Calculated properties

compound	space group	case	functional	result
Pd5Ag2Te	#107	uniaxial [001] strain of +2.4%, laterally clamped	r²SCAN	mean NN distance 2.679 Å; shortest Ag–neighbor distance in the first coordination shell 2.814 Å; maximum first-shell Ag–neighbour separation r_max 2.987 Å
Mg2CoSn	#194	+1% biaxial strain parallel to (0001), zero out-of-plane strain	r²SCAN	mean NN distance 2.689 Å; shortest Mg–neighbor distance in the first coordination shell 2.819 Å; maximum first-shell Mg–neighbour separation r_max 3.001 Å